{"compound": "YMg16Si7O31F", "space_group": "R3m, #160", "method": "r²SCAN0", "net spin moment [μB/atom]": 0.00}
{"compound": "Th3Ni3Sb4 (thorium nickel antimonide)", "space_group": "P-4m2, #115", "method": "r2SCAN", "net spin moment [μB/atom]": 0.00}
{"compound": "Ti2CO", "space_group": "Fd-3m", "method": "r2SCAN", "net spin moment [μB/atom]": 0.00}
{"compound": "intermetallic LaCu3", "space_group": "Cmcm, #63", "method": "r2SCAN", "net spin moment [μB/atom]": 0.00}
{"compound": "HfS2 (hafnium sulfide)", "space_group": "Fd-3m, #227", "method": "r²SCAN+D4", "net spin moment [μB/atom]": 0.00}
{"compound": "Ti3Pt2CuInSn2", "space_group": "Imm2", "method": "r2SCAN", "net spin moment [μB/atom]": 0.00}
{"compound": "Rb2PdS (rubidium palladium sulfide)", "space_group": "Cmcm, #63", "method": "r2SCAN", "net spin moment [μB/atom]": 0.00}
{"compound": "Rb2NaLiCa4I12", "space_group": "P21/c", "method": "r²SCAN+rVV10", "net spin moment [μB/atom]": 0.00}